Simulation summary

- GeSiP2 in R3m: HSE06 with spin-orbit coupling theoretical band-gap energy 1.12 eV
- trigonal AlGaCaSiN$_{4}$ in No. 144: r²SCAN calculated density 4.03 g/cm^3, energy relative to competing phases 70 meV/atom, energy of cohesion 5.28 eV atom⁻¹
- rhombohedral ZrCuNS in No. 166: r²SCAN atomic volume 14.3 Å³/atom
- MgSnO3 in R3c: a fit to the RPA's screening (on r²SCAN's bands) range-separation parameter μ 1.43 Å⁻¹
- monoclinic GaZnMgS$_{3}$Cl in No. 7: HSE theoretical smallest direct band-gap energy E$_{g}$,dir 2.65 eV, calculated density 3.12 g/cm^3
- Ca5N3 in C2/m: r²SCAN+rVV10 (remark: the magnetic order is undecided) highest magnetic moment on any atom 0.06 μB, μ$_{0M}$ 0.03 T, magnitude of the spin polarisation of the Fermi-level density of states 14 %
- orthorhombic Bi$_{2}$PbNi in No. 62: r²SCAN formation enthalpy -0.03 eV atom⁻¹
- KSr2Cr4P4 in I4mm: r²SCAN+rVV10 highest magnetic moment on any atom 2.84 μB, μ$_{0M}$ 0.00 T, magnitude of the spin polarisation of the Fermi-level density of states 0.00 %, energetic preference for ferromagnetism over the lowest-lying alternative ordering -136 meV per magnetic atom
- monoclinic CdCu$_{2}$GeSe$_{2}$S$_{2}$ in No. 5: r²SCAN ion-clamped dielectric constant (r²SCAN) 9.71
- triclinic V$_{4}$In$_{3}$NiO$_{16}$ in No. 2: r²SCAN+U atomic volume 12.9 Å³/atom
- (31-3) monoclinic Ni$_{5}$Ge$_{3}$ surface in No. 15, ISPIN = 1: r²SCAN surface energy σ 1.61 J m-2
- monoclinic AgMg$_{3}$PdP$_{3}$O$_{12}$ in No. 15: G0W0 with spin-orbit coupling theoretical band-gap energy 3.77 eV
- orthorhombic SnOsCo$_{2}$Sc$_{12}$Si$_{2}$ in No. 71: r²SCAN formation enthalpy -0.49 eV atom⁻¹
- (110) chalcopyrite GaCuTe$_{2}$ surface: r²SCAN+rVV10 semilocal electron affinity χ = E$_{vac}$ − E$_{C}$ 3.98 eV, ionisation potential from a semi-local functional 4.76 eV
- (101) tetragonal MgSrSbF surface in No. 129: r²SCAN surface energy σ 0.58 J m-2
- orthorhombic PbZr in No. 63: r²SCAN formation enthalpy -0.20 eV atom⁻¹